- Cu2AlBSe4 [I-4, tetragonal], +3% uniaxial strain along [001], other dimensions held: GW (G0W0@r²SCAN) calculated Eg (direct) 2.067 eV
- MgCdCa2O4 [R3m, rhombohedral]: HISS calculated Eg (direct) 3.707 eV
- Cs2O8IBr [I-4m2], +1% biaxial strain in the (001) plane: DD-RSH-CAM calculated Eg (direct) 8.202 eV
- LaPbSbO6 [P312, trigonal], at 10 GPa: HSE06 calculated Eg (direct) 4.125 eV
- Mg2Cd3S4Se [R3m, rhombohedral], -0.75% biaxial strain in the (10-10) plane: PBEsol calculated Eg (direct) 1.107 eV
- K2MgC2O6 [R-3m, rhombohedral]: HSE06 calculated Eg (direct) 6.080 eV
- P2S3 [R-3m, rhombohedral]: r²SCAN+rVV10 calculated Eg (direct) 0.472 eV
- Be3HgTe4 [P-43m, cubic], +3% biaxial strain in the (110) plane, other dimensions held: B3PW91 calculated Eg (direct) 2.053 eV